HSE predicts that AsNa$_{2}$S$_{2}$ScSe$_{2}$ [P2/m] (on the lattice of Na2ScSbSe2S2) has a mean nearest-neighbour (NN) spacing of 2.748 Å and a mean distance between the arsenic site and the 6 closest atoms of 2.674 Å. GGA-PBEsol gives Ba$_{2}$NiPtSb$_{2}$ [P-6m2] a magnetic moment per atom of 0.04 μB/atom.